Calculated properties

* YMn6In6 (Imm2, orthorhombic): r2SCAN N(EF) 0.59 per eV per atom